Ga1 In2 P3(100) (I-4m2, no. 119), 4.1 Å film by PBE+D3 => ionization energy 5.31 eV
Cd2 Hg1 S2 Se1(11-20) (P3m1, no. 156), 8.4 Å film by GGA-PBEsol => ionization energy 5.72 eV